DFT results

Crystal; Case; Theory; Remark; Result
reaction Mo(CH2CHCH2)(Cp)* → Mo(CH2CHCH2)* + (Cp)* on Mo(110); -; r2SCAN+rVV10//rev-vdW-DF2; "the same calculation in rev-vdW-DF2 missed its lab check; close to its periodic image, so may depend on the cell's size; DFT didn't follow the whole path"; activation energy (E_a) relative to the adsorbed reactant state 1.00 eV
Me-amd* + BH2* formation from BH2N(C(CH3)(NCH3))(CH3)* on a (10-11)-oriented Ru surface; Me-amd: N,N'-dimethylacetamidinate; rev-vdW-DF2; this method missed its lab check; "activation energy (E_a) relative to the adsorbed reactant state 1.13 eV; transition-state energy relative to the gas-phase reactant -2.66 eV"
the reaction CCHCHCO* → CCHCHC* + O* on Rh(111); -; optB88-vdW//rev-vdW-DF2; the same calculation in rev-vdW-DF2 missed its lab check; activation energy (E_a) relative to the adsorbed reactant state 1.67 eV